First-principles data

RbK2GdNb2O8 (P-3m1) by r²SCAN shifted to the HSE06 gap -> refractive index at 589 nm (E ⊥ c) 1.79, c-axis refractive index at 589 nm 1.86
Zn7O2(AsO6)(AsO4) (Imma, #74) by r²SCAN shifted to the HSE06 gap -> refractive index n along [100] at λ = 589 nm 1.95, refractive index n along [010] at λ = 589 nm 1.96, c-axis refractive index at 589 nm 1.95
Ba2PuSbO6 (I4/m, #87) by r²SCAN shifted to the HSE06 gap -> refractive index at 589 nm (E ⊥ c) 2.06, c-axis refractive index at 589 nm 2.19
ZrAsO4 (Cm) by r²SCAN shifted to the HSE06 gap -> refractive index n along [010] at λ = 589 nm 1.85, 589 nm index of refraction with vibration direction nearly normal to (001) 1.88, refractive index at 589 nm in a direction 3° from the a axis 2.01
CsRb4CuP2 (P63/mmc, #194) by r²SCAN+rVV10 shifted to the HSE06 gap -> refractive index at 589 nm (E ⊥ c) 2.97, c-axis refractive index at 589 nm 3.69
SmCuOTe (P4/nmm, #129) by r²SCAN shifted to the HSE06 gap -> refractive index at 589 nm (E ⊥ c) 3.08, c-axis refractive index at 589 nm 3.00
K2CuMnS4 (Fddd, #70) by r²SCAN shifted to the HSE06 gap -> refractive index n along [100] at λ = 589 nm 1.85, refractive index n along [010] at λ = 589 nm 2.18, c-axis refractive index at 589 nm 2.21
Rb4FeS4 (P42/nmc, #137) by r²SCAN+rVV10 shifted to the HSE06 gap -> refractive index at 589 nm (E ⊥ c) 2.05, c-axis refractive index at 589 nm 1.93
Tl3CeSb2Se6 (C2/m, #12) by r²SCAN+rVV10 shifted to the HSE06 gap -> refractive index n along [010] at λ = 589 nm 3.91, index of refraction at 589 nm for light polarized 53° from the c-axis 3.98, refractive index at 589 nm in a direction 35° from the a axis 4.11
Cs2SbHCl6 (Cm, #8) by r²SCAN+rVV10 shifted to the HSE06 gap -> refractive index nearly perpendicular to (100) at a wavelength of 589 nm 1.83, refractive index n along [010] at λ = 589 nm 1.91, index of refraction at 589 nm for light polarized 4° from the c-axis 1.97
C15H15F3N2O2S (P-1, #2) by r²SCAN+rVV10 shifted to the HSE06 gap -> index of refraction at 589 nm for light polarized 41° from the c-axis 1.69, RI at 589 nm (vibration direction 48° from b) 1.81, refractive index at 589 nm in a direction 23° from the a axis 1.88
C14H11N3O5 (P-1) by r²SCAN+rVV10 shifted to the HSE06 gap -> refractive index at 589 nm in a direction 51° from the a axis 1.68, index of refraction at 589 nm for light polarized 33° from the c-axis 1.95, refractive index at 589 nm in a direction 40° from the a axis 2.33